Calculated properties

Task: estimate the HSE result for a C dangling bond (backed by three Si, a C adatom over a second-layer C) with B in place of the C near the interface of SiO2 on the polar faces of 4H-SiC (0.4 Å into the amorphous SiO2 from interface 1, the Si face, (0001), of 4H-SiC against SiO2) (remark: one site in one model).
Answer: total spin magnetisation in charge state 0 0.00 Bohr magnetons, length of the shortest bond formed by the B atom, with C, charge state 0 1.821 Å and atomic charge of B in the intrinsic atomic orbital basis, charge state 0 -0.57 e

Q: What does HSE give for an O vacancy with 2 La in place of 2 Hf beside it near the interface of amorphous HfO2 on amorphous SiO2 (1.2 Å into the amorphous HfO2 from interface 1) (remark: one site in one model)?
A: The total spin magnetisation in charge state -1 is 1 Bohr magnetons and the largest atomic Hirshfeld spin population, on La, charge state -1 is 0.33 Bohr magnetons.